Simulation summary

double perovskite Bi2MnNiO6 (P21/c, #14), F_i^0, supercell size: 40 atoms
functional: HSE06
computed widest gap near the Fermi level: 1.379 eV
computed gap between filled and empty levels: 0.461 eV
net spin moment of the cell: 19 μB
largest spin moment on one atom: 2.839 μB